## ordered HgS0.2Se0.8 (space group R3m)
GGA-PBEsol results
G_Hill: 14.48 GPa
aggregate Young's modulus Y (VRH): 39.79 GPa
second-order elastic constant C11: 77.49 GPa
second-order elastic constant C12: 42.55 GPa
second-order elastic constant C13: 37.88 GPa
second-order elastic constant C33: 83.69 GPa

## lonsdaleite silicon
WC results
G_Hill: 59.12 GPa
aggregate Young's modulus Y (VRH): 145.8 GPa
second-order elastic constant C11: 181.0 GPa
second-order elastic constant C12: 52.77 GPa
second-order elastic constant C13: 36.83 GPa
second-order elastic constant C33: 206.5 GPa
measured: Si (Fd-3m): shear modulus 66.6 GPa (isotropic aggregate from single-crystal data), Young's modulus 162 GPa

## ordered Zn0.25Cd0.75S0.75Se0.25 (space group Amm2)
MACE-MPA-0 (machine-learned potential) results
G_Hill: 16.76 GPa
aggregate Young's modulus Y (VRH): 45.36 GPa
highest phonon frequency at q = 0 for the cell used in the calculation: 281.0 cm-1
enthalpy of mixing ΔH_mix from the Amm2 end members Zn4S3Se and Cd4S3Se: 4.403 meV per atom
VRH Poisson's ratio: 0.353
longitudinal acoustic velocity (polycrystalline average): 3.968 km s⁻¹

## tin lead selenide (Sn3PbSe4) (space group Pm-3m)
GGA-PBEsol results
G_Hill: 30.33 GPa
aggregate Young's modulus Y (VRH): 77.29 GPa
second-order elastic constant C11: 143.8 GPa
second-order elastic constant C12: 13.75 GPa
second-order elastic constant C44: 17.18 GPa
VRH Poisson's ratio: 0.274

## RuIr6 intermetallic (space group C2/m)
MACE-MPA-0 (machine-learned potential) results
G_Hill: 237.5 GPa
aggregate Young's modulus Y (VRH): 601.9 GPa
VRH Poisson's ratio: 0.267
longitudinal acoustic velocity (polycrystalline average): 5.995 km s⁻¹
transverse acoustic velocity vT in polycrystalline form: 3.380 km s⁻¹
elastic-constant Debye temperature TD: 461.1 K

## ordered Ga0.4Al0.6P0.6As0.4 (space group Imm2)
PET-MAD-S 1.6 (machine-learned potential) results
G_Hill: 44.71 GPa
aggregate Young's modulus Y (VRH): 111.4 GPa

## AlGa3PBi2Sb (space group Cm)
PET-MAD-S 1.6 (machine-learned potential) results
G_Hill: 30.15 GPa
aggregate Young's modulus Y (VRH): 75.34 GPa
highest phonon frequency at q = 0 for the cell used in the calculation: 372.2 cm-1
enthalpy of mixing ΔH_mix from the I-42m end members Ga4PBi2Sb and Al4PBi2Sb: 3.070 meV per atom
VRH Poisson's ratio: 0.249
longitudinal acoustic velocity (polycrystalline average): 3.884 km s⁻¹

## InGa3P2Sb2 (space group Fmm2)
GGA-PBEsol results
remark: doubtful
G_Hill: 33.60 GPa
aggregate Young's modulus Y (VRH): 85.12 GPa
VRH Poisson's ratio: 0.267
empirical-model Hv: 5.074 GPa
longitudinal acoustic velocity (polycrystalline average): 4.532 km s⁻¹
transverse acoustic velocity vT in polycrystalline form: 2.556 km s⁻¹

## SnPb3Se4 (space group Pm-3m)
PET-MAD-S 1.6 (machine-learned potential) results
G_Hill: 22.76 GPa
aggregate Young's modulus Y (VRH): 58.94 GPa
enthalpy of mixing ΔH_mix from the Fm-3m end members PbSe and SnSe: 3.495 meV per atom
VRH Poisson's ratio: 0.295
longitudinal acoustic velocity (polycrystalline average): 3.221 km s⁻¹
transverse acoustic velocity vT in polycrystalline form: 1.738 km s⁻¹

## Ga2AsN (space group P-4m2)
GGA-PBEsol results
G_Hill: 45.66 GPa
aggregate Young's modulus Y (VRH): 120.1 GPa
enthalpy of mixing ΔH_mix from the F-43m end members GaAs and GaN: 321.5 meV per atom

## ordered PbS0.25Se0.5Te0.25 (space group C2/m)
MACE-MPA-0 (machine-learned potential) results
G_Hill: 20.85 GPa
aggregate Young's modulus Y (VRH): 53.69 GPa
VRH Poisson's ratio: 0.288
longitudinal acoustic velocity (polycrystalline average): 3.006 km s⁻¹
transverse acoustic velocity vT in polycrystalline form: 1.641 km s⁻¹
elastic-constant Debye temperature TD: 174.0 K

## tantalum niobium vanadium nitride (TaNb4VN6) (space group P-6)
MACE-MPA-0 (machine-learned potential) results
G_Hill: 82.99 GPa
aggregate Young's modulus Y (VRH): 225.5 GPa
second-order elastic constant C11: 381.6 GPa
second-order elastic constant C12: 237.7 GPa
second-order elastic constant C13: 173.4 GPa
second-order elastic constant C33: 462.4 GPa